First-principles data

| formula | space group | theory | E_f [eV per atom] |
|---|---|---|---|
| orthorhombic GeO16Sn7 | Immm, #71 | r2SCAN | -1.84 |